Calculated properties

Compound, Symmetry, Case, Functional, Remark, Formation energy [eV]
InPdRhY, "F-43m, No. 216", "neutral antisite indium on the rhodium sublattice, 32-atom cell, from the pure elements", HSE06, doubtful: it includes the strain energy of another functional's geometry, 1.24
S4Se2TaW2, "Cm, No. 8", "neutral selenium-site vacancy (next to 1 Ta and 2 W), 27-atom cell, from the pure elements", LAK, doubtful: it includes the strain energy of another functional's geometry, 2.41